We ran r2SCAN on CrRhTi2 (space group P4/mmm) and found that its field gradient Vzz (Ti) is -0.30 ×10²¹ V/m², its field gradient's asymmetry (Ti) is 0.06, its quadrupole coupling size (Ti) is 1.77 MHz, its highest NQR line (Ti) is 0.380 MHz, its field gradient Vzz (Cr) is -2.85 ×10²¹ V/m² and its field gradient's asymmetry (Cr) is 0.00.
When AgCo4Se8 (space group F-43m) is calculated with r2SCAN, the plasma frequency is 2.52 eV, the rms Fermi velocity is 2.67 ×10⁵ m/s and the resistivity times mean free path is 23.4 ×10⁻¹⁶ Ω m².